Computed values

OFR2 gives a lead-on-palladium substitution (Pb_{Pd}) in C11b Ti2Pd (1 in 9) a density of states within about 0.4 eV of the Fermi level of 0.817 states/eV per atom.

PBEsol predicts that a neutral vacant iron site (Va_{Fe}) (site 2 of 3) in Hf2ZrFe9 (R-3m) (36-atom cell) has a density of states within about 0.4 eV of the Fermi level of 1.093 states/eV per atom, a spin polarisation near the Fermi level of -6.93 %, a net spin moment of the cell of 35.69 μB and a largest spin moment on one atom of 1.829 μB.

LDA gives a scandium-on-niobium substitution (Sc_{Nb}) in β-Nb2C (P-31m) (1 in 18) a density of states within about 0.4 eV of the Fermi level of 0.564 states/eV per atom.

PBEsol gives Ce5Si3 (I4/mcm) a density of states within about 0.4 eV of the Fermi level of 3.272 states/eV per atom, a spin polarisation near the Fermi level of 34.97 % and a largest spin moment on one atom of 0.571 μB.